{"formula": "α-cristobalite SiO2(101) with 4.9 single silanols per nm²", "case": "etch step (*NH)3SiF + HF(g) + H2O(g) → (*NH)2SiF2 + *NH2 + H2O(g) (HF breaking the Si-N back bond, with H2O as the proton's relay; NH in place of three of the site's O neighbours), 1.63 nm² cell", "xc": "ωB97M-V//r2SCAN+rVV10", "remark": "not checked against measurements", "co-adsorption energy of both molecules before reaction (negative if bound) [eV]": -1.19, "reaction energy (from the separated reactants to the separated products, at the best site found) [eV]": -0.67, "reaction energy (from the separated reactants to the adsorbed products, before desorption) [eV]": -1.04}
{"formula": "an O vacancy near the interface of Al2O3 on Al0.25Ga0.75N(0001)", "case": "3.6 Å into the amorphous Al2O3 from interface 1, the Ga face, (0001), of Al0.25Ga0.75N against Al2O3, at a site bonded to 3 Al", "xc": "r2SCAN meta-GGA", "remark": "one site in one model; a metastable level in HSE06; includes a wider rearrangement of the stack; not converged with the cell's size; a lower structure may be missing; the same calculation in HSE06 missed its lab check", "transition level above valence band of Al0.25Ga0.75N (+2/+1) [eV]": 2.44}
{"formula": "low-density amorphous InGaZnO4 (5.53 g/cm³)", "case": "O atom (neighbours Zn at 1.98 Å (which has 4 O), In at 2.06 Å (5 O), In at 2.07 Å (5 O), In at 2.48 Å (6 O); 2.63 Å from the defect) at an O vacancy holding one H (charge +1; as H on metal; the missing O was bonded to 3 In and 1 Ga; nearest metals Ga at 1.9 Å, In at 2.2 Å, In at 2.4 Å, In at 2.6 Å and Zn at 3.3 Å)", "xc": "LAK ΔSCF on r2SCAN geometries", "remark": "not checked against measurements; a learned potential made the glass; includes a lasting rearrangement of the glass; without the cell's charged background, about 0.2 eV higher per unit of positive charge", "core-level O 1s binding-energy shift (relative to its element's mean in the defect-free film) [eV]": -0.06}
{"formula": "SF6 adsorbed on silicon (100)-(2×1) terminated with one Cl per dimer atom", "case": "adsorbed as the whole molecule, 0.85 per square nanometre", "xc": "rev-vdW-DF2//r2SCAN+rVV10", "remark": "not checked against measurements", "adsorption energy (negative if bound) [eV]": -0.14}